Calculated properties

At the rev-vdW-DF2//r²SCAN+rVV10 level, the etch step H(g) → H (on the site's own Si), with the surface's Si-Si (the named bond) parted, which frees SiH2(OH)2 (the first reaction of H• near the Si-Si back bond of (*Si)SiH(OH)2) on Si(111) covered by 1 ML H (one per top Si atom) (1.15 nm² slab cell) (remark: r2SCAN+rVV10 missed its lab check on barriers; another bond may react more easily; its electronic state is in doubt; semilocal DFT tends to lower or remove radicals' barriers) shows a reverse activation barrier, E_a,rev of 1.34 eV.
According to HSE06-D3(BJ)//r²SCAN+rVV10, the etch step (*O)SiF3 + HF(g) + H2O(g) → *OH + H2O(g) + SiF4(g) (HF breaking the last Si-O back bond, with H2O as the proton's relay; once the site has reacted with 1 HF) on F-covered SiO₂(0001) (α-quartz, 9.7 F/nm²) (A_cell = 1.44 nm²) (remark: r2SCAN+rVV10 missed its lab check on barriers; a higher saddle may lie on the way; the saddle covers only a later part of the step; the saddle covers only part of the step) has an energy barrier for the back reaction from the adsorbed product complex of 1.48 eV.